Relaxed structures from a DFT study of Al(CH3)2 adsorbed on Al-terminated Al3Ta(110) precovered with 17.2 F per nm²

They can include metastable forms and reference structures, such as a clean host or a free molecule. Learned potentials proposed many of the starting structures, and made any amorphous part.

A slab (Al66F24Ta18), relaxed in rev-vdW-DF2 with the first 48 atoms held:
108
Lattice="10.8783 0 0 -2.7196 12.8247 0 0 0 22.5" pbc="T T F"
Al 1.36 2.138 6
Al 4.079 2.138 6
Al 6.799 2.138 6
Al 9.518 2.138 6
Al -1.36 6.412 6
Al 1.36 6.412 6
Al 4.079 6.412 6
Al 6.799 6.412 6
Al -1.36 10.687 6
Al 1.36 10.687 6
Al 4.079 10.687 6
Al 6.799 10.687 6
Al 0 0 7.36
Ta 2.72 0 7.36
Al 5.439 0 7.36
Ta 8.159 0 7.36
Ta 0 4.275 7.36
Al 2.72 4.275 7.36
Ta 5.439 4.275 7.36
Al 8.159 4.275 7.36
Al 0 8.55 7.36
Ta 2.72 8.55 7.36
Al 5.439 8.55 7.36
Ta 8.159 8.55 7.36
Al 1.36 2.138 8.72
Al 4.079 2.138 8.72
Al 6.799 2.138 8.72
Al 9.518 2.138 8.72
Al -1.36 6.412 8.72
Al 1.36 6.412 8.72
Al 4.079 6.412 8.72
Al 6.799 6.412 8.72
Al -1.36 10.687 8.72
Al 1.36 10.687 8.72
Al 4.079 10.687 8.72
Al 6.799 10.687 8.72
Ta 0 0 10.079
Al 2.72 0 10.079
Ta 5.439 0 10.079
Al 8.159 0 10.079
Al 0 4.275 10.079
Ta 2.72 4.275 10.079
Al 5.439 4.275 10.079
Ta 8.159 4.275 10.079
Ta 0 8.55 10.079
Al 2.72 8.55 10.079
Ta 5.439 8.55 10.079
Al 8.159 8.55 10.079
Al 9.484 2.098 11.425
Al 1.323 10.695 11.404
Al 4.065 10.687 11.447
Al 6.739 10.66 11.44
Al 1.319 2.106 11.46
Al 4.071 2.131 11.513
Al 4.006 6.396 11.492
Al 6.787 6.415 11.475
Al 9.494 6.394 11.528
Al -1.351 10.635 11.505
Al 6.806 2.156 11.561
Al 1.319 6.402 11.649
Ta -0.063 4.133 12.708
Ta 5.483 4.305 12.667
Ta 2.733 8.636 12.653
Ta 8.136 8.597 12.709
Ta 0.009 12.817 12.654
Ta 5.436 12.763 12.709
Al 2.533 4.182 12.834
Al 5.294 8.337 12.805
Al 8.015 12.509 12.835
Al 2.605 12.696 12.781
Al 8.181 4.524 12.955
Al -0.089 8.316 13.011
Al 9.342 2.119 14.057
F 1.007 9.485 14.074
F 3.683 4.209 14.189
F 6.382 8.62 14.183
F -1.683 12.809 14.156
F 3.769 12.812 14.174
F -0.007 7.398 14.723
Al 0.883 11.309 14.74
Al 3.647 1.235 14.825
Al 6.38 2.969 14.761
Al 3.145 7.173 14.843
Al 0.865 2.939 14.916
Al 6.028 5.615 14.898
Al 3.73 9.808 14.853
Al -1.978 9.89 14.936
Al 0.321 5.517 14.999
Al 8.806 7.167 14.974
F 7.93 2.299 15.296
Al 6.306 11.985 15.263
F -0.37 1.788 15.523
F 5.119 1.951 15.58
F 2.36 2.215 15.638
F 4.552 6.324 15.643
F 5.111 10.613 15.597
F 2.431 10.845 15.57
F 1.907 6.219 15.717
F 7.215 6.629 15.741
F -0.512 10.622 15.68
F 7.733 10.967 15.776
F -1.232 5.885 15.961
F 0.853 12.722 16.027
F 6.242 4.235 16.105
F 3.439 8.525 16.121
F 0.683 4.143 16.246
F 8.888 8.547 16.2
F 8.729 0.021 16.66

A slab (Al66F24Ta18), relaxed in rev-vdW-DF2 with the first 48 atoms held:
108
Lattice="10.8783 0 0 -2.7196 12.8247 0 0 0 22.5" pbc="T T F"
Al 1.36 2.138 6
Al 4.079 2.138 6
Al 6.799 2.138 6
Al 9.518 2.138 6
Al -1.36 6.412 6
Al 1.36 6.412 6
Al 4.079 6.412 6
Al 6.799 6.412 6
Al -1.36 10.687 6
Al 1.36 10.687 6
Al 4.079 10.687 6
Al 6.799 10.687 6
Al 0 0 7.36
Ta 2.72 0 7.36
Al 5.439 0 7.36
Ta 8.159 0 7.36
Ta 0 4.275 7.36
Al 2.72 4.275 7.36
Ta 5.439 4.275 7.36
Al 8.159 4.275 7.36
Al 0 8.55 7.36
Ta 2.72 8.55 7.36
Al 5.439 8.55 7.36
Ta 8.159 8.55 7.36
Al 1.36 2.138 8.72
Al 4.079 2.138 8.72
Al 6.799 2.138 8.72
Al 9.518 2.138 8.72
Al -1.36 6.412 8.72
Al 1.36 6.412 8.72
Al 4.079 6.412 8.72
Al 6.799 6.412 8.72
Al -1.36 10.687 8.72
Al 1.36 10.687 8.72
Al 4.079 10.687 8.72
Al 6.799 10.687 8.72
Ta 0 0 10.079
Al 2.72 0 10.079
Ta 5.439 0 10.079
Al 8.159 0 10.079
Al 0 4.275 10.079
Ta 2.72 4.275 10.079
Al 5.439 4.275 10.079
Ta 8.159 4.275 10.079
Ta 0 8.55 10.079
Al 2.72 8.55 10.079
Ta 5.439 8.55 10.079
Al 8.159 8.55 10.079
Al 9.48 2.106 11.422
Al 3.939 6.371 11.363
Al 6.842 6.412 11.381
Al 1.336 10.68 11.413
Al 1.322 2.105 11.461
Al 9.516 6.4 11.512
Al -1.351 10.629 11.511
Al 4.085 10.656 11.481
Al 6.739 10.654 11.452
Al 4.074 2.164 11.558
Al 6.806 2.2 11.584
Al 1.305 6.394 11.669
Ta 2.762 8.584 12.649
Ta -0.068 4.133 12.707
Ta 5.494 4.442 12.697
Ta 8.119 8.572 12.711
Ta 0.018 12.81 12.65
Ta 5.437 12.774 12.7
Al 2.522 4.185 12.84
Al 8.015 12.539 12.826
Al 2.617 12.709 12.773
Al 5.281 7.846 12.931
Al 8.195 4.604 12.987
Al -0.088 8.321 13.009
Al 9.324 2.14 14.051
F 6.376 8.59 14.147
F 1.042 9.453 14.079
F -1.676 12.809 14.147
F 6.495 0.017 14.167
F 3.642 4.421 14.194
Al 6.342 3.008 14.74
F -0.039 7.394 14.712
Al 0.91 11.293 14.722
Al 3.644 1.22 14.817
Al 3.779 9.805 14.799
Al 0.858 2.939 14.912
Al 3.138 7.154 14.911
Al -1.97 9.883 14.924
Al 0.298 5.517 15.006
Al 5.981 5.638 15.027
Al 8.775 7.17 15.01
Al 6.319 11.986 15.238
F 7.898 2.329 15.263
F 10.494 1.792 15.516
F 2.48 10.863 15.517
F 5.108 1.958 15.559
F 2.363 2.219 15.62
F 5.154 10.593 15.571
F -0.491 10.607 15.656
F 1.855 6.245 15.763
F 4.505 6.308 15.813
F 7.196 6.648 15.833
F 7.759 10.986 15.754
F -1.244 5.888 15.984
F 0.863 12.708 16.018
F 3.427 8.559 16.109
F 0.675 4.136 16.245
F 6.221 4.218 16.155
F 8.892 8.563 16.214
F 8.723 0.025 16.629

A slab (Al66F24Ta18), relaxed in rev-vdW-DF2 with the first 48 atoms held:
108
Lattice="10.8783 0 0 -2.7196 12.8247 0 0 0 22.5" pbc="T T F"
Al 1.36 2.138 6
Al 4.079 2.138 6
Al 6.799 2.138 6
Al 9.518 2.138 6
Al -1.36 6.412 6
Al 1.36 6.412 6
Al 4.079 6.412 6
Al 6.799 6.412 6
Al -1.36 10.687 6
Al 1.36 10.687 6
Al 4.079 10.687 6
Al 6.799 10.687 6
Al 0 0 7.36
Ta 2.72 0 7.36
Al 5.439 0 7.36
Ta 8.159 0 7.36
Ta 0 4.275 7.36
Al 2.72 4.275 7.36
Ta 5.439 4.275 7.36
Al 8.159 4.275 7.36
Al 0 8.55 7.36
Ta 2.72 8.55 7.36
Al 5.439 8.55 7.36
Ta 8.159 8.55 7.36
Al 1.36 2.138 8.72
Al 4.079 2.138 8.72
Al 6.799 2.138 8.72
Al 9.518 2.138 8.72
Al -1.36 6.412 8.72
Al 1.36 6.412 8.72
Al 4.079 6.412 8.72
Al 6.799 6.412 8.72
Al -1.36 10.687 8.72
Al 1.36 10.687 8.72
Al 4.079 10.687 8.72
Al 6.799 10.687 8.72
Ta 0 0 10.079
Al 2.72 0 10.079
Ta 5.439 0 10.079
Al 8.159 0 10.079
Al 0 4.275 10.079
Ta 2.72 4.275 10.079
Al 5.439 4.275 10.079
Ta 8.159 4.275 10.079
Ta 0 8.55 10.079
Al 2.72 8.55 10.079
Ta 5.439 8.55 10.079
Al 8.159 8.55 10.079
Al 3.973 6.407 11.35
Al 1.333 2.092 11.362
Al 9.442 2.118 11.4
Al 6.806 6.434 11.359
Al 4.074 10.676 11.406
Al 4.115 2.17 11.539
Al 9.517 6.353 11.55
Al 6.802 10.685 11.518
Al 1.357 10.753 11.47
Al -1.357 10.668 11.552
Al 6.816 2.237 11.709
Al 1.355 6.321 11.728
Ta 2.741 8.572 12.6
Ta 5.429 12.754 12.646
Ta 2.734 0.066 12.69
Ta 0.001 4.07 12.722
Ta 5.436 4.512 12.728
Ta 8.148 8.522 12.691
Al 10.705 0.239 12.834
Al 2.628 3.845 12.936
Al 5.266 8.063 12.879
Al 5.494 0.175 13.006
Al 8.07 4.612 12.978
Al -0.055 8.362 12.964
Al 4.008 10.588 14.041
F 8.97 3.458 14.127
F 6.464 8.544 14.123
F 1.072 9.441 14.085
F -1.69 12.779 14.133
F 3.495 4.987 14.185
Al 3.222 6.85 14.51
F 0.002 7.38 14.69
Al 1.025 11.313 14.687
F 5.496 1.146 14.787
Al 8.623 1.544 14.768
Al -1.885 9.901 14.833
Al 6.252 11.702 14.933
Al 0.773 2.824 15.007
Al 5.836 3.053 15.009
Al 0.432 5.512 15.011
Al 6.074 5.764 15.032
Al 8.926 7.19 15.005
Al 3.548 1.227 15.065
F 2.641 10.855 15.323
F 5.144 10.408 15.525
F 10.199 1.988 15.645
F -0.457 10.695 15.567
F 7.746 10.932 15.628
F 1.95 6.292 15.708
F 4.631 6.677 15.704
F 1.941 1.765 15.832
F 7.377 2.407 15.764
F 7.348 6.696 15.839
F 4.241 2.696 15.911
F -1.15 5.839 15.945
F 1.008 12.633 16.136
F 8.703 0.123 16.165
F 9.039 8.609 16.169
F 0.773 4.128 16.258
F 6.02 4.465 16.275

A slab (Al67C2F24H6Ta18), relaxed in rev-vdW-DF2 with the first 48 atoms held:
117
Lattice="10.8783 0 0 -2.7196 12.8247 0 0 0 27.5" pbc="T T F"
Al 1.36 2.138 6
Al 4.079 2.138 6
Al 6.799 2.138 6
Al 9.518 2.138 6
Al -1.36 6.412 6
Al 1.36 6.412 6
Al 4.079 6.412 6
Al 6.799 6.412 6
Al -1.36 10.687 6
Al 1.36 10.687 6
Al 4.079 10.687 6
Al 6.799 10.687 6
Al 0 0 7.36
Ta 2.72 0 7.36
Al 5.439 0 7.36
Ta 8.159 0 7.36
Ta 0 4.275 7.36
Al 2.72 4.275 7.36
Ta 5.439 4.275 7.36
Al 8.159 4.275 7.36
Al 0 8.55 7.36
Ta 2.72 8.55 7.36
Al 5.439 8.55 7.36
Ta 8.159 8.55 7.36
Al 1.36 2.138 8.72
Al 4.079 2.138 8.72
Al 6.799 2.138 8.72
Al 9.518 2.138 8.72
Al -1.36 6.412 8.72
Al 1.36 6.412 8.72
Al 4.079 6.412 8.72
Al 6.799 6.412 8.72
Al -1.36 10.687 8.72
Al 1.36 10.687 8.72
Al 4.079 10.687 8.72
Al 6.799 10.687 8.72
Ta 0 0 10.079
Al 2.72 0 10.079
Ta 5.439 0 10.079
Al 8.159 0 10.079
Al 0 4.275 10.079
Ta 2.72 4.275 10.079
Al 5.439 4.275 10.079
Ta 8.159 4.275 10.079
Ta 0 8.55 10.079
Al 2.72 8.55 10.079
Ta 5.439 8.55 10.079
Al 8.159 8.55 10.079
Al -1.358 10.699 11.423
Al 1.329 2.138 11.452
Al 4.049 2.115 11.489
Al 6.775 2.091 11.522
Al 1.386 6.425 11.528
Al 4.102 6.423 11.472
Al 6.849 6.371 11.539
Al 9.516 6.379 11.477
Al 1.402 10.682 11.494
Al 6.761 10.69 11.459
Al 9.521 2.092 11.567
Al 4.099 10.663 11.573
Ta 8.198 8.596 12.639
Ta 5.405 4.275 12.693
Ta -0.016 12.794 12.738
Al 2.659 4.272 12.776
Al 5.561 8.291 12.83
Al -0.069 8.495 12.834
Ta 2.822 8.532 12.759
Al 2.65 12.774 12.824
Ta 5.379 12.798 12.842
Al 8.15 4.044 12.906
Ta -0.01 4.315 12.868
Al 8.108 12.759 12.875
Al 1.412 1.941 14.131
F 1.158 8.803 14.119
Al 9.411 6.503 14.242
Al 6.839 10.415 14.203
Al -1.408 10.587 14.162
F 4.88 2.891 14.368
Al 4.085 5.783 14.547
F 2.948 7.108 14.549
F 3.651 9.401 14.591
F 7.922 1.514 14.651
F 4.588 11.986 14.918
Al 4.052 1.441 14.958
Al 6.576 5.032 14.996
Al 0.829 11.658 15.036
Al 10.143 3.215 15.191
Al 1.194 5.17 15.238
F 8.126 11.092 15.341
F 0.095 1.621 15.423
F 8.027 5.92 15.449
F 2.616 2.41 15.491
F 5.837 10.02 15.628
F 2.947 4.956 15.733
F -1.007 7.498 15.746
F -0.306 10.428 15.659
F 2.324 11.074 15.744
Al 4.088 10.559 15.831
F 5.348 6.111 15.853
F 5.608 1.312 15.959
F 3.465 0.164 16.228
Al 7.275 1.99 16.22
F 6.571 3.685 16.223
F 8.867 2.992 16.368
F 0.39 4.021 16.416
F 1.109 6.46 16.488
Al -0.231 7.323 17.41
F 4.038 10.264 17.458
F 7.587 1.11 17.586
H 1.38 9.343 17.624
H 9.224 5.172 17.842
C 0.511 8.948 18.17
H -0.235 9.754 18.242
C 9.557 6.052 18.409
H 8.653 6.554 18.794
H 0.85 8.739 19.198
H -0.775 5.678 19.29

A slab (Al67C2F24H6Ta18), relaxed in rev-vdW-DF2 with the first 48 atoms held:
117
Lattice="10.8783 0 0 -2.7196 12.8247 0 0 0 27.5" pbc="T T F"
Al 1.36 2.138 6
Al 4.079 2.138 6
Al 6.799 2.138 6
Al 9.518 2.138 6
Al -1.36 6.412 6
Al 1.36 6.412 6
Al 4.079 6.412 6
Al 6.799 6.412 6
Al -1.36 10.687 6
Al 1.36 10.687 6
Al 4.079 10.687 6
Al 6.799 10.687 6
Al 0 0 7.36
Ta 2.72 0 7.36
Al 5.439 0 7.36
Ta 8.159 0 7.36
Ta 0 4.275 7.36
Al 2.72 4.275 7.36
Ta 5.439 4.275 7.36
Al 8.159 4.275 7.36
Al 0 8.55 7.36
Ta 2.72 8.55 7.36
Al 5.439 8.55 7.36
Ta 8.159 8.55 7.36
Al 1.36 2.138 8.72
Al 4.079 2.138 8.72
Al 6.799 2.138 8.72
Al 9.518 2.138 8.72
Al -1.36 6.412 8.72
Al 1.36 6.412 8.72
Al 4.079 6.412 8.72
Al 6.799 6.412 8.72
Al -1.36 10.687 8.72
Al 1.36 10.687 8.72
Al 4.079 10.687 8.72
Al 6.799 10.687 8.72
Ta 0 0 10.079
Al 2.72 0 10.079
Ta 5.439 0 10.079
Al 8.159 0 10.079
Al 0 4.275 10.079
Ta 2.72 4.275 10.079
Al 5.439 4.275 10.079
Ta 8.159 4.275 10.079
Ta 0 8.55 10.079
Al 2.72 8.55 10.079
Ta 5.439 8.55 10.079
Al 8.159 8.55 10.079
Al 1.394 2.091 11.44
Al 6.812 6.421 11.445
Al 4.084 2.145 11.499
Al 9.501 2.096 11.457
Al 9.524 6.373 11.454
Al -1.348 10.71 11.459
Al 4.108 10.722 11.473
Al 1.36 10.751 11.457
Al 6.819 2.122 11.582
Al 4.084 6.475 11.594
Al 6.797 10.703 11.561
Al 1.366 6.412 11.686
Ta -0.053 4.15 12.653
Ta 8.115 8.569 12.729
Ta 2.705 8.739 12.726
Al 0.04 0.148 12.751
Ta 5.558 4.339 12.84
Al 8.201 4.269 12.783
Al 5.422 8.528 12.844
Al 0.064 8.687 12.821
Ta -0.001 12.822 12.805
Al 2.741 12.8 12.755
Ta 5.458 12.805 12.758
Al 2.851 4.381 13.03
Al 6.978 6.443 14.14
Al -1.857 10.784 14.127
Al 4.839 2.123 14.162
F -0.951 7.76 14.154
F 1.68 3.309 14.256
Al 9.61 2.54 14.47
Al -0.744 5.913 14.453
F 5.003 11.659 14.526
F 1.147 11.928 14.538
F 8.633 1.061 14.58
F 2.62 5.444 14.629
Al 4.121 10.115 14.645
F 1.926 0.617 14.914
Al 1.374 10.17 14.873
Al 2.002 7.432 14.992
Al 4.439 5.686 15.115
Al 6.761 3.595 15.234
F -0.464 10.316 15.249
F 8.497 6.029 15.251
Al 7.178 9.251 15.301
F 3.62 2.239 15.49
F 6.104 1.943 15.555
F 0.556 6.431 15.627
F 5.925 6.66 15.645
F 7.858 10.954 15.552
F -0.022 2.061 15.653
Al 1.81 2.18 15.678
F 8.475 3.248 15.705
F 5.447 9.553 15.781
F 2.906 10.708 15.845
F 3.487 7.121 15.958
F 1.352 8.771 16.085
F 4.157 4.782 16.649
F 7.802 8.449 16.628
F 6.575 4.229 16.899
F 1.834 2.725 17.245
H 4.892 1.916 18.108
Al 5.209 4.464 18.138
H 5.996 6.897 18.384
C 4.8 2.71 18.866
C 5.484 6.167 19.03
H 3.771 2.67 19.255
H 4.526 6.616 19.339
H 5.476 2.453 19.697
H 6.09 6.056 19.943

A slab (Al67C2F24H6Ta18), relaxed in rev-vdW-DF2 with the first 48 atoms held:
117
Lattice="10.8783 0 0 -2.7196 12.8247 0 0 0 27.5" pbc="T T F"
Al 1.36 2.138 6
Al 4.079 2.138 6
Al 6.799 2.138 6
Al 9.518 2.138 6
Al -1.36 6.412 6
Al 1.36 6.412 6
Al 4.079 6.412 6
Al 6.799 6.412 6
Al -1.36 10.687 6
Al 1.36 10.687 6
Al 4.079 10.687 6
Al 6.799 10.687 6
Al 0 0 7.36
Ta 2.72 0 7.36
Al 5.439 0 7.36
Ta 8.159 0 7.36
Ta 0 4.275 7.36
Al 2.72 4.275 7.36
Ta 5.439 4.275 7.36
Al 8.159 4.275 7.36
Al 0 8.55 7.36
Ta 2.72 8.55 7.36
Al 5.439 8.55 7.36
Ta 8.159 8.55 7.36
Al 1.36 2.138 8.72
Al 4.079 2.138 8.72
Al 6.799 2.138 8.72
Al 9.518 2.138 8.72
Al -1.36 6.412 8.72
Al 1.36 6.412 8.72
Al 4.079 6.412 8.72
Al 6.799 6.412 8.72
Al -1.36 10.687 8.72
Al 1.36 10.687 8.72
Al 4.079 10.687 8.72
Al 6.799 10.687 8.72
Ta 0 0 10.079
Al 2.72 0 10.079
Ta 5.439 0 10.079
Al 8.159 0 10.079
Al 0 4.275 10.079
Ta 2.72 4.275 10.079
Al 5.439 4.275 10.079
Ta 8.159 4.275 10.079
Ta 0 8.55 10.079
Al 2.72 8.55 10.079
Ta 5.439 8.55 10.079
Al 8.159 8.55 10.079
Al 1.338 2.165 11.436
Al 4.085 6.393 11.395
Al -1.359 10.722 11.402
Al 4.038 2.121 11.497
Al 6.751 2.103 11.5
Al 9.526 2.126 11.538
Al 1.385 6.416 11.493
Al 9.511 6.402 11.462
Al 4.135 10.643 11.543
Al 1.371 10.653 11.507
Al 6.804 10.701 11.464
Al 6.832 6.396 11.583
Ta 8.222 8.594 12.623
Ta 8.17 0.015 12.735
Ta 5.42 4.262 12.658
Ta 2.704 0.007 12.788
Ta -0.013 4.352 12.841
Al 2.68 4.364 12.803
Al 5.464 8.355 12.842
Ta 2.828 8.505 12.755
Al 10.851 0.059 12.883
Al 8.145 4.04 12.91
Al -0.071 8.492 12.864
Al 2.634 12.613 12.934
Al 1.45 2.095 14.105
Al -1.43 10.62 14.081
Al 4.22 6.236 14.163
Al 9.265 6.556 14.238
F 1.195 8.336 14.171
F 4.991 2.854 14.301
F 6.456 9.104 14.331
Al 6.596 10.981 14.317
F 3.634 11.983 14.47
F 7.757 1.301 14.666
F 3.412 9.374 14.753
Al 4.002 1.536 14.951
Al 6.475 5.012 14.992
Al 1.066 5.448 15.148
Al -0.7 3.298 15.179
Al 0.597 11.819 15.197
F 2.832 5.858 15.35
F 8.062 10.894 15.328
F 2.699 2.698 15.429
F 7.983 5.815 15.449
F 0.205 1.747 15.462
F 5.358 6.228 15.724
F -0.422 10.437 15.659
F 5.469 11.001 15.732
F -1.28 7.587 15.777
Al 3.705 10.66 15.878
F 5.496 1.34 16.029
F 1.993 11.147 16.065
Al 7.208 1.98 16.193
F 8.832 2.939 16.248
F 6.518 3.676 16.237
F 3.242 0.373 16.315
F 0.4 4.188 16.358
F 0.861 6.625 16.511
Al -0.536 7.374 17.443
F 3.834 10.086 17.431
F 7.549 1.083 17.544
H 9.131 5.082 17.821
H 0.992 9.424 17.835
C 0.078 9.012 18.287
H -0.691 9.799 18.268
C 9.312 6.009 18.384
H 8.325 6.414 18.667
H -1.065 5.723 19.322
H 0.303 8.817 19.347

A slab (Al66F24Ta18), relaxed in rev-vdW-DF2 with the first 48 atoms held:
108
Lattice="10.8783 0 0 -2.7196 12.8247 0 0 0 27.5" pbc="T T F"
Al 1.36 2.138 6
Al 4.079 2.138 6
Al 6.799 2.138 6
Al 9.518 2.138 6
Al -1.36 6.412 6
Al 1.36 6.412 6
Al 4.079 6.412 6
Al 6.799 6.412 6
Al -1.36 10.687 6
Al 1.36 10.687 6
Al 4.079 10.687 6
Al 6.799 10.687 6
Al 0 0 7.36
Ta 2.72 0 7.36
Al 5.439 0 7.36
Ta 8.159 0 7.36
Ta 0 4.275 7.36
Al 2.72 4.275 7.36
Ta 5.439 4.275 7.36
Al 8.159 4.275 7.36
Al 0 8.55 7.36
Ta 2.72 8.55 7.36
Al 5.439 8.55 7.36
Ta 8.159 8.55 7.36
Al 1.36 2.138 8.72
Al 4.079 2.138 8.72
Al 6.799 2.138 8.72
Al 9.518 2.138 8.72
Al -1.36 6.412 8.72
Al 1.36 6.412 8.72
Al 4.079 6.412 8.72
Al 6.799 6.412 8.72
Al -1.36 10.687 8.72
Al 1.36 10.687 8.72
Al 4.079 10.687 8.72
Al 6.799 10.687 8.72
Ta 0 0 10.079
Al 2.72 0 10.079
Ta 5.439 0 10.079
Al 8.159 0 10.079
Al 0 4.275 10.079
Ta 2.72 4.275 10.079
Al 5.439 4.275 10.079
Ta 8.159 4.275 10.079
Ta 0 8.55 10.079
Al 2.72 8.55 10.079
Ta 5.439 8.55 10.079
Al 8.159 8.55 10.079
Al 1.333 2.126 11.439
Al -1.366 10.724 11.419
Al 6.786 10.707 11.436
Al 4.035 2.131 11.514
Al 6.752 2.099 11.502
Al 9.507 2.081 11.536
Al -1.355 6.411 11.537
Al 1.378 6.404 11.497
Al 4.093 6.424 11.48
Al 1.393 10.673 11.514
Al 4.104 10.67 11.546
Al 6.833 6.392 11.565
Ta 5.388 4.296 12.728
Ta 2.819 8.537 12.747
Ta 8.203 8.624 12.692
Ta -0.059 4.24 12.826
Al 2.641 4.351 12.805
Al 5.551 8.433 12.777
Al -0.031 8.595 12.839
Ta 0.002 12.794 12.776
Al 2.667 12.783 12.835
Ta 5.392 12.807 12.823
Al 8.103 4.01 12.883
Al 8.123 12.793 12.895
Al 1.467 2.001 14.105
F 1.187 8.341 14.151
Al 6.774 10.549 14.168
Al -1.383 10.629 14.187
F 5.007 2.851 14.373
Al 9.385 6.165 14.37
F 3.25 9.803 14.453
F 7.91 1.489 14.57
F 3.687 7.484 14.623
F 8.347 7.571 14.647
Al 4.103 5.802 14.657
Al 4.04 1.478 14.947
F 4.528 12.053 15.035
Al 6.599 4.816 15.135
Al 0.969 5.218 15.087
Al 10.146 3.119 15.205
Al 0.801 11.726 15.177
F 2.71 2.629 15.421
F 8.091 11.003 15.373
F 0.26 1.637 15.486
F 5.67 9.964 15.455
F -0.165 6.563 15.614
F 8.184 5.423 15.7
F -0.288 10.421 15.721
F 2.593 5.534 15.764
Al 3.967 10.592 15.846
F 5.582 1.195 15.948
F 5.338 5.778 16.054
F 2.254 11.268 16.062
Al 7.297 1.752 16.204
F 3.31 0.315 16.263
F 6.609 3.437 16.308
F 8.923 2.724 16.397
F 0.314 4.128 16.392
F 4.011 9.992 17.389
F 7.615 0.769 17.496
